Calculated properties

With rev-vdW-DF2, we obtain for Si3H8 adsorbed on Si-terminated CoSi2(111) precovered with 0.7 iPr-dad per nm² (1.49 nm² cell, iPr-dad: 1,4-diisopropyl-1,4-diazabutadiene) a Si–H bond distance in the adsorbate of 1.50 Å and an internal Si-Si bond length of the adsorbate of 2.35 Å.